According to GGA-PBEsol, Te-site As in ordered Zn0.5Hg0.5S0.5Te0.5 (Pmm2) (1 out of 8) has a substitution energy E_sub of 0.79 eV.
At the GGA-PBE level, Si-site Sb (site 2 of 4) in Ir2PtNiSi4 (Pm) (1 out of 16) shows a substitution energy E_sub of 1.67 eV.
At the GGA-PBE level, Hg substituting for Cd (site 2 of 2) in CdAlGaS4 (P2) (1 in 4) shows a substitution energy E_sub of 1.04 eV.
At the GGA-PBE level, Ge-site Al (site 1 of 2) in ordered Hf0.5Zr0.5GeO4 (I-4m2) (1 out of 6) (remark: doubtful: it includes the strain energy of another functional's geometry) shows a substitution energy E_sub of -1.21 eV.
At the PBE+D3(BJ) level, As-site Sn (site 1 of 8) in ordered In0.25Ga0.75As (Cm) (1 out of 24) (remark: doubtful: it includes the strain energy of another functional's geometry) shows a substitution energy E_sub of 1.42 eV.
According to PBE+rVV10L, vanadium-site Ti in hexagonal VB2 (1 out of 8) (remark: doubtful: it includes the strain energy of another functional's geometry) has a substitution energy E_sub of -0.91 eV.
According to GGA-PBEsol, Li-site Au in LiSb (P4/mmm) (1 out of 16) (remark: doubtful) has a substitution energy E_sub of 1.37 eV.
At the r²SCAN level, Ni substituting for Li (site 2 of 2) in Li2ZrTeO6 (R3) (1 in 8) shows a substitution energy E_sub of 3.64 eV.
At the vdW-DF-C09 level, Si-site Al (site 1 of 2) in Ge3SiC (R3m) (1 out of 8) (remark: doubtful: it includes the strain energy of another functional's geometry) shows a substitution energy E_sub of 0.38 eV.
According to GGA-PBE, La-site Ce in La2Ti2O7 pyrochlore (1 out of 8) has a substitution energy E_sub of 0.30 eV.
According to r2SCAN+D3(BJ)-ATM, O-site S (3-fold site) in polar orthorhombic ZrO2 (1 out of 16) (remark: doubtful: it includes the strain energy of another functional's geometry) has a substitution energy E_sub of 4.76 eV.
According to GGA-PBE, Cl substituting for Te in Mg2STe (Cm) (under +2.4% of biaxial strain in the (11-20) plane (on the ordered crystal's own axes), 1 in 8) has a substitution energy E_sub of -0.02 eV.
According to DFT-LDA, Cd substituting for Cu in CuInO2 (C2/m) (under +0.75% of biaxial strain in the (11-20) plane, 1 in 9) (remark: doubtful: it includes the strain energy of another functional's geometry) has a substitution energy E_sub of -0.04 eV.
According to r²SCAN, As-site Ge (site 1 of 4) in ordered GaP0.2As0.8 (Cm) (1 out of 20) (remark: doubtful) has a substitution energy E_sub of 1.41 eV.
At the GGA-PBEsol level, Sb substituting for Si (site 3 of 4) in Ge2Si (P3m1) (1 in 12) shows a substitution energy E_sub of 0.82 eV.
At the MACE-MPA-0 (machine-learned potential) level, Al substituting for Si (site 1 of 2) in La2Pt3AuSi4 (C2) (1 in 12) shows a substitution energy E_sub of -0.17 eV.
According to r²SCAN, P substituting for S (next to 2 Nb and 1 Ti) in TiNbS4 (Cmmm) (1 in 16) has a substitution energy E_sub of 1.36 eV.
At the GGA-PBE level, Si-site B in α-quartz SiO2 (P3121) (1 out of 9) shows a substitution energy E_sub of 4.15 eV.
At the PET-OMat-S (machine-learned potential) level, In-site Sn (next to 1 As and 3 P) in In2AlPAs2 (P3m1) (1 out of 8) shows a substitution energy E_sub of 0.64 eV.
At the SevenNet-0 (machine-learned potential) level, As substituting for Si (next to 1 Co and 3 Ni) in Co2NiSi6 (P-3m1) (1 in 24) shows a substitution energy E_sub of 0.42 eV.
At the MACE-MPA-0 (machine-learned potential) level, O substituting for C (site 1 of 2) in Hf5C3N2 (C2/m) (1 in 9) shows a substitution energy E_sub of -3.44 eV.
According to SevenNet-0 (machine-learned potential), O-site Cl (site 2 of 4) in Ba2SrZr2SnO9 (Cmmm) (1 out of 18) has a substitution energy E_sub of 2.85 eV.
According to TPSS, Mg-site In in Mg2Ag (I4/mmm) (1 out of 18) (remark: doubtful: it includes the strain energy of another functional's geometry) has a substitution energy E_sub of 0.13 eV.
According to GGA-PBEsol, Mg substituting for Ag (next to 8 Ag, 2 Au and 2 Sn) in AuAg9InSn (Pm) (1 in 18) has a substitution energy E_sub of -0.73 eV.